Calculated properties

gallium zinc oxide (amorphous, 2 Ga per 1 Zn), O atom (bonded to 2 Ga and 1 Zn; 2.72 Å from the defect) at an O vacancy holding two H (charge +2; as one H on metal and a hydroxyl; the missing O was bonded to 2 Ga and 2 Zn; nearest metals Ga at 1.7 Å, Ga at 2.3 Å, Zn at 2.4 Å, Zn at 2.5 Å and Ga at 3.5 Å) / r2SCAN (remark: not checked against measurements; a learned potential made the glass; without the cell's charged background, about 0.2 eV higher per unit of positive charge; with the core hole its sign may differ) / O 1s binding energy shift in the initial-state approximation, relative to the O mean in the pristine film 0.01 eV / O 1s binding energy shift in the initial-state approximation, relative to the same atom without the defect -0.02 eV
the gas-phase dissociation MnEt(CO)5 → Mn(CO)5 + C2H5 / PBE0-D3(BJ)//ωB97X-D3(BJ) (remark: not checked against measurements) / bond dissociation energy at 0 K 1.60 eV
indium zinc oxide (amorphous, 1 In per 2 Zn), O atom (bonded to 2 In and 2 Zn; 3.50 Å from the defect) at an O vacancy (charge +2; the missing O was bonded to 1 In and 3 Zn; nearest metals Zn at 1.9 Å, Zn at 2.3 Å, In at 2.3 Å, Zn at 2.6 Å and Zn at 2.9 Å) / LAK on r²SCAN geometries (remark: such values missed their lab check; a learned potential made the glass) / ¹⁷O quadrupolar coupling constant C_Q -1.57 MHz
amorphous SiO2 with a surface OH density of 4.1 nm⁻², band of the Si-O stretch of O bonded to Hf and Si (mixed with the symmetric Hf-O stretch of O bonded to Hf and Si; the higher in wavenumber of 2 such; one mode per cell) at the reacting site after the step O-H* + O-HfBr3* → (O)2HfBr2* + HBr (earlier: HfBr4 binds at O-H and loses Br as HBr), in-plane cell area of 1.5 nm² / r²SCAN+rVV10 (remark: such values missed their lab check in r2SCAN+rVV10; one small patch, and a learned potential made the glass; the product may have lower forms) / harmonic frequency ω 1073 cm⁻¹ / harmonic freq. (deuterated, H → D) 1071 cm⁻¹
gaseous Mn(OH)(Me-amd), name: (N,N'-dimethylacetamidinato)(hydroxo)manganese / binary-encounter-Bethe (BEB) theory on G0W0 levels//ωB97X-D3(BJ) (remark: not checked against measurements) / electron collisional ionisation rate coefficient in a Maxwellian plasma with kT_e = 2 eV 7.4e-16 m³/s / electron collisional ionisation rate coefficient in a Maxwellian plasma with kT_e = 3 eV 5e-15 m³/s / electron collisional ionisation rate coefficient in a Maxwellian plasma with kT_e = 5 eV 3e-14 m³/s / electron collisional ionisation rate coefficient in a Maxwellian plasma with kT_e = 10 eV 1.5e-13 m³/s
reactant complex of the gas-phase abstraction Ti(CH3)2Cp2 + O → Ti(CH2)(CH3)Cp2 + OH, S = 1 / ωB97X-D3(BJ) / relative entropy at 298 K and 1 bar (vs. separated reactants) -106.9 J/(mol K) / net charge of the first reactant fragment from Hirshfeld population analysis -0.04 e / total spin population on the atoms of the first reactant 0.05
Zr-O bond breaking by H2O in the water-solvated Zr(OH)3-OZr(OH)3 cluster model of ZrO2, hydrolysis in pure water, 4 additional explicit water molecules / LC-ωPBE-D3(BJ)/SMD//B3LYP-D4 (remark: this method missed its lab check; includes the metal's uptake of water; the metal may hold too few waters; forms with a further bridge, which can be much lower, were left out) / G(reactant complex) − G(separated reactants) at 25 °C -87.9 kJ mol⁻¹ / Gibbs free energy of activation for Zr–O bond cleavage at 25 °C relative to the separated reactants -37.7 kJ mol⁻¹ / G_rel of the product complex (25 °C, reference: infinitely separated reactants) -64.6 kJ mol⁻¹
O vacancy decorated with 2 H atoms in the interfacial region of Al2O3 on GaN(0001), Al2O3/GaN interface #1 (Ga-polar, (0001)), 0.8 Å on the amorphous Al2O3 side / HISS (remark: one site in one model; the same calculation in HSE06 missed its lab check) / defect transition level (+2/0) above E_V of GaN 2.70 eV
amorphous InGaZnO_x (In/Ga/Zn molar ratio 1/4/1), O atom (bonded to 1 In, 1 Ga and 2 Zn; 3.92 Å from the defect) at interstitial H (charge +1; as a hydroxyl; nearest metals Ga at 2.3 Å, In at 2.5 Å, In at 2.5 Å, Ga at 2.6 Å and Ga at 2.8 Å) / r2SCAN (remark: not checked against measurements; a learned potential made the glass; without the cell's charged background, about 0.2 eV higher per unit of positive charge; with the core hole its sign may differ) / O 1s binding energy shift in the initial-state approximation, relative to the O mean in the pristine film -0.15 eV / O 1s binding energy shift in the initial-state approximation, relative to the same atom without the defect 0.22 eV
gas-phase dissociative electron attachment e⁻ + FeCpMe(CO)2 → FeCp(CO)2⁻ + CH3 / r²SCAN-D4//ωB97X-D3(BJ) (remark: not checked against measurements; the double hybrid and the other functionals disagree) / 0 K thermochemical limit for the reaction 0.34 eV
monoclinic HfO2 (P21/c, monoclinic), vacancy–Mg complex (V(O)–Mg(Hf)), at the O site with 4 Hf neighbors (average distance 2.20 Å), spin moment 1 μB in the -1 charge state and 0 μB in the -2 charge state, with the -1 charge state in a metastable structure / HSE06 / ε(-1/-2) − E_v 4.32 eV / E_c − ε(-1/-2) 1.40 eV
ordered Hf0.5Zr0.5O2 (Pc, monoclinic), Sc–Sc complex (Sc(Hf)–Sc(Hf)), polar orthorhombic phase, Hf and Zr in alternate (001) planes, charge -1, spin 1/2, about C1 symmetry, nucleus: Sc with 7 O at 2.11 to 2.31 Å, part of the defect, 2.15 Å from the atom with the most spin / DD-PBE0 on HSE06 geometries (remark: transition-metal guests' couplings missed their lab check; this charge is never the stable one) / scandium-45 isotropic hyperfine constant -15.3 MHz / axial ⁴⁵Sc HFC parameter b (A_∥ = A_iso + 2b) -0.31 MHz
silylation channel of the gas-phase MoI4 + Si2H6 reaction leading to Mo(SiH3)I3 + SiH3I / ωB97M-V on a saddle from the learned potential OrbMol-v2 (remark: not checked against measurements; DFT didn't confirm this saddle) / E(TS) − E(separated reactants), triplet path 81.7 kJ mol⁻¹
CH3CH2OH* + Cl* → CH3CH2O* + HCl* on Ru(0001) predosed to 5.9 Cl per nm², in-plane cell area 1.02 nm² / rev-vdW-DF2 / O-H bond length in the transition state (breaking bond) 1.89 Å / H-Cl separation at the saddle point for the nascent bond 1.33 Å / imaginary frequency of the transition state (magnitude, rigid slab) 250 cm⁻¹ / net adsorbate charge at the transition state from Bader analysis -0.42 e / ZPVE correction to the forward barrier height -0.13 eV
the reaction AlH3(N(CH3)3)* → AlH3* + N(CH3)3* on Al/Rh-terminated RhAl(110) precovered with 15.8 Rh per nm², 1.01 nm² cell / r²SCAN+rVV10//rev-vdW-DF2 (remark: the same calculation in rev-vdW-DF2 missed its lab check on clean surfaces' barriers; only an estimate, as no saddle converged) / saddle-point energy with respect to the gaseous reactant -2.39 eV
rhodium interstitial in amorphous Y2Si2O7, net charge +2, Fermi energy at midgap, cell average over ground-state sites / HSE06 on r²SCAN geometries (remark: not checked against measurements; a learned potential made the glass) / solution energy referenced to the isolated Rh atom -2.38 eV